With DD-r²SCAN, we obtain for La on Hf's site next to W on Hf's site in monoclinic HfO2 [P21/c] (in its lowest form at each charge) (remark: not checked against measurements) a (-/0) acceptor level above the valence band of 4.09 eV, a shift per unit pressure of the (0/-1) defect level measured from the valence band edge, ET − EV of 29 meV/GPa and a pressure derivative of the (0/-1) level depth below the conduction-band minimum of -21 meV/GPa.
Calculations on Cu on In's site in zinc-blende InP [F-43m] with DD-RSH-CAM (remark: less sure for a partly filled d or f shell; a charge may not be stable; this method missed its lab check) yield a (2-/-) double acceptor level above the valence band of 1.17 eV and a (2-/-) double acceptor level below the conduction band of 0.28 eV.
With DFT-r2SCAN, we obtain for a Ni interstitial in corundum (alumina) (net magnetization 1 μB (q = -1), 0 μB (q = -2)) (remark: one charge is never the lowest (negative U); this method missed its lab check) a (2-/-) double acceptor level above the valence band of 6.07 eV and a (2-/-) double acceptor level below the conduction band of 1.08 eV.
Calculations on a Li substitutional on Mg in tetragonal ZnMgSe2 [No. 115] (ordered phase of the alloy) with r²SCAN+rVV10 with HSE06 band edges + a polaron self-interaction correction (remark: a charge may not be stable; the host's gap may be too narrow; this method missed its lab check) yield a (-/0) acceptor level above the valence band of 0.61 eV and a (-/0) acceptor level below the conduction band of 2.33 eV.
With DFT-HSE06, we obtain for a Cu interstitial in α-molybdenum trioxide (remark: a lower state may be missing; a less sure level; less sure for a partly filled d or f shell; the host's gap is unsure; this method missed its lab check) a (+/2+) double donor level above the valence band of 2.28 eV, a (+/2+) double donor level below the conduction band of 1.24 eV, a (0/+) donor level above the valence band of 3.20 eV and a (0/+) donor level below the conduction band of 0.32 eV.
Calculations on an Ir substitutional on In in cubic Al3InAs4 [No. 215] (ordered phase of the alloy) with DFT-HSE06 (remark: spin-orbit coupling matters here, and is left out; less sure for a partly filled d or f shell) yield a (0/+) donor level above the valence band of 0.77 eV, a (0/+) donor level below the conduction band of 1.38 eV, a (-/0) acceptor level above the valence band of 1.13 eV and a (-/0) acceptor level below the conduction band of 1.02 eV.
Calculations on a substitutional Zr atom in cubic diamond (carbon) (net magnetization 0 μB (q = 0), 1 μB (q = -1)) with HISS (remark: this method missed its lab check) yield a (-/0) acceptor level above the valence band of 5.34 eV and a (-/0) acceptor level below the conduction band of 0.68 eV.
With HSE06 on r²SCAN geometries, we obtain for Mo interstitial in a-ZrO2 (mean over the most stable site of each cell) (remark: not checked against measurements; a learned potential made the glass; an electronic state is unsure; charge or spin leaves the guest in some cells) a (0/2+) transition level above the valence band of 4.02 eV.
Calculations on C on Si's site next to interstitial Li in α-quartz SiO2 [P3221] (in its lowest form at each charge) with DD-r²SCAN (remark: not checked against measurements) yield a (0/+) donor level above the valence band of 7.34 eV, a shift per unit pressure of the (+1/0) defect level measured from the valence band edge, ET − EV of 184 meV/GPa and a pressure derivative of the (+1/0) level depth below the conduction-band minimum of -55 meV/GPa.
With DD-RSH-CAM, we obtain for a Zn interstitial in tetragonal Al2SbAs [No. 115] (ordered phase of the alloy) (remark: a lower state may be missing; spin-orbit coupling matters here, and is left out; this method missed its lab check) a (+/2+) double donor level above the valence band of 0.43 eV, a (+/2+) double donor level below the conduction band of 0.99 eV, a (0/+) donor level above the valence band of 0.97 eV and a (0/+) donor level below the conduction band of 0.45 eV.
With DFT-HSE06, we obtain for a Sr substitutional on W in 2H-tungsten disulfide (remark: not converged with the cell's size; a lower state may be missing) a (-/0) acceptor level above the valence band of 0.04 eV.
Calculations on an Au substitutional on Sb in stibnite antimony trisulfide [No. 62] (4c site, 6-fold coordinated by sulfur, average site–S distance 2.84 Å) with DFT-HSE06 (remark: spin-orbit coupling matters here, and is left out; less sure for a partly filled d or f shell) yield a (0/2+) transition level above the valence band of 0.34 eV, a (0/2+) transition level below the conduction band of 1.49 eV, a (2-/0) transition level above the valence band of 0.77 eV and a (2-/0) transition level below the conduction band of 1.07 eV.
Calculations on W_Mo–H_ad complex in free-standing monolayer 2H-MoTe2 with rev-vdW-DF2 (remark: the same atoms are lower as another defect; such values missed their lab check) yield a (0/+) donor level above the valence band of 0.70 eV, a (0/+) donor level below the conduction band of 0.41 eV, an absolute (+1/0) transition level (vacuum level = 0) of -4.38 eV, a (-/0) acceptor level above the valence band of 1.01 eV, a (-/0) acceptor level below the conduction band of 0.09 eV and an absolute (0/-1) transition level (vacuum level = 0) of -4.07 eV.
Calculations on In on Zn's site in Zn4SeS3 [P-43m] (an ordered alloy) with DD-RSH-CAM (remark: this method missed its lab check) yield a (-/+) transition level above the valence band of 3.29 eV and a (-/+) transition level below the conduction band of 0.42 eV.
Calculations on a Li–Zn defect pair (Li_Ga–Zn_Ga) in wurtzite gallium nitride [No. 186] (net spin moment: 1 μB for charge 0, 2 μB for charge -1, metastable defect configuration for charge -1) with HISS (remark: this method missed its lab check) yield a (-/0) acceptor level above the valence band of 3.30 eV and a (-/0) acceptor level below the conduction band of 0.76 eV.
With HISS, we obtain for a Co substitutional on Ge in rutile germanium dioxide [No. 136] (net spin moment: 2 μB for charge -1, 3 μB for charge -2, metastable defect configuration for charge -1) (remark: a lower electronic state was found; this method missed its lab check) a (2-/-) double acceptor level above the valence band of 3.08 eV and a (2-/-) double acceptor level below the conduction band of 1.96 eV.
With DD-RSH-CAM, we obtain for a Rh substitutional on Zr in HfZrO4 (HZO) [No. 65] (remark: less sure for a partly filled d or f shell) a (0/+) donor level above the valence band of 1.34 eV, a (0/+) donor level below the conduction band of 5.18 eV, a (-/0) acceptor level above the valence band of 2.19 eV, a (-/0) acceptor level below the conduction band of 4.33 eV, a (2-/-) double acceptor level above the valence band of 4.45 eV and a (2-/-) double acceptor level below the conduction band of 2.08 eV.
With DD-r²SCAN, we obtain for a S–Si defect pair (S_N–Si_Al) in 2H-aluminum nitride (lowest formation energy configuration for each q) (remark: not checked against measurements) a (0/+) donor level above the valence band of 4.99 eV, a shift per unit pressure of the (+1/0) defect level measured from the valence band edge, ET − EV of 15 meV/GPa and a pressure derivative of the (+1/0) level depth below the conduction-band minimum of 29 meV/GPa.
Calculations on an As substitutional on Mg in cubic Zn7MgSe8 [No. 216] (ordered phase of the alloy) with G0W0@r²SCAN + r²SCAN relaxation energies (remark: a charge may not be stable; the host's gap may be too narrow; not converged with the cell's size; not checked against measurements) yield a (+/2+) double donor level above the valence band of 0.48 eV.
Calculations on CH occupying one S site in an unsupported 1T-phase ZrS2 monolayer with r²SCAN+rVV10+SOC (remark: one charge is never the lowest in HSE06 (negative U); such values missed their lab check) yield a (0/+) donor level above the valence band of 0.82 eV, a (0/+) donor level below the conduction band of 0.68 eV, an absolute (+1/0) transition level (vacuum level = 0) of -5.94 eV, a (-/0) acceptor level above the valence band of 0.24 eV, a (-/0) acceptor level below the conduction band of 1.25 eV and an absolute (0/-1) transition level (vacuum level = 0) of -6.52 eV.
With r²SCAN+rVV10+SOC, we obtain for OH on As's site in free-standing monolayer arsenene (buckled honeycomb) (remark: such values missed their lab check) a (0/+) donor level above the valence band of -0.49 eV, a (0/+) donor level below the conduction band of 2.29 eV, an absolute (+1/0) transition level (vacuum level = 0) of -6.04 eV, a (-/0) acceptor level above the valence band of 1.51 eV, a (-/0) acceptor level below the conduction band of 0.29 eV and an absolute (0/-1) transition level (vacuum level = 0) of -4.04 eV.
Calculations on a single Ag impurity atom in H-free SiOC glass with 9% C (mean over the most stable site of each cell) with r²SCAN+rVV10 on r²SCAN geometries (remark: not checked against measurements; the glass is a bond-switching model) yield a (-/+) transition level above the valence band of 3.19 eV.
With DD-r²SCAN, we obtain for a Ti–vacancy defect pair (Ti_Hf–V_Hf) in zircon-type hafnium silicate (lowest formation energy configuration for each q) (remark: not checked against measurements) a (2-/0) transition level above the valence band of 2.43 eV, a shift per unit pressure of the (0/-2) defect level measured from the valence band edge, ET − EV of 13 meV/GPa and a pressure derivative of the (0/-2) level depth below the conduction-band minimum of 11 meV/GPa.
Calculations on a Si substitutional on In in tetragonal AlInP2 [No. 115] with r²SCAN with HSE06 band edges + a hydrogenic model with r²SCAN's band mass (remark: this method missed its lab check) yield a (0/+) donor level above the valence band of 2.22 eV and a (0/+) donor level below the conduction band of 0.05 eV.
With DD-r²SCAN, we obtain for a P–P defect pair (P_Si–P_Si) in beta-silicon nitride (net magnetization 0 μB (q = +2), 1 μB (q = +1)) (remark: one charge is never the lowest (negative U); the pair isn't bound at some charges) a (+/2+) double donor level above the valence band of 4.02 eV and a (+/2+) double donor level below the conduction band of 2.93 eV.
Calculations on amorphous indium gallium oxide (In:Ga = 1:1 in atomic ratio) with interstitial oxygen (site whose relaxed q = 0 state is a peroxy group, bonds in Å: first O to Ga 1.90, In 2.18 and In 2.53, second O to In 2.13 and 2.43) with DFT-r2SCAN (remark: a learned potential made the glass; not checked against measurements, and a related check on crystals missed; one site in one model) yield a (2-/0) transition level above the valence band of 0.42 eV.
Calculations on sp²-bonded a-BN with one extra Mo atom (mean over the most stable site of each cell) with r²SCAN+rVV10 on r²SCAN geometries (remark: not checked against measurements; the glass is a bond-switching model; the guest binds to a flaw of the glass in some cells; inside a band) yield a (2+/3+) triple donor level above the valence band of -1.15 eV.
With DFT-HSE06, we obtain for a Rh substitutional on Nb in B-niobium pentoxide [No. 15] (remark: less sure for a partly filled d or f shell; a charge may not be stable; the host's gap is unsure) a (-/0) acceptor level above the valence band of 1.81 eV, a (-/0) acceptor level below the conduction band of 2.28 eV, a (2-/-) double acceptor level above the valence band of 1.85 eV and a (2-/-) double acceptor level below the conduction band of 2.23 eV.
Calculations on K on In's site in bixbyite In2O3 [Ia-3] (on the 8a site with 6 O neighbours at a mean 2.18 Å) with DFT-HSE06 (remark: the host's gap may be too narrow) yield a (2-/+) transition level above the valence band of 1.20 eV and a (2-/+) transition level below the conduction band of 1.40 eV.
Calculations on an Ag substitutional on Si in 3C-silicon carbide [No. 216] (lowest formation energy configuration for each q) with DFT-HSE06 (remark: not checked against measurements) yield a (0/+) donor level above the valence band of 0.40 eV, a shift per unit pressure of the (+1/0) defect level measured from the valence band edge, ET − EV of 4 meV/GPa and a pressure derivative of the (+1/0) level depth below the conduction-band minimum of -6 meV/GPa.
Calculations on Be on Ce's site in ceria (CeO2) [Fm-3m] with DD-RSH-CAM (remark: r2SCAN misplaces the host's 4f levels) yield a (2-/2+) transition level above the valence band of 2.17 eV and a (2-/2+) transition level below the conduction band of 2.96 eV.
Calculations on a Li substitutional on In in cubic Al3InP4 [No. 215] (ordered phase of the alloy) with r²SCAN with HSE06 band edges + a polaron self-interaction correction (remark: may be too deep; the host's gap may be too narrow) yield a (2-/-) double acceptor level above the valence band of 1.04 eV and a (2-/-) double acceptor level below the conduction band of 1.36 eV.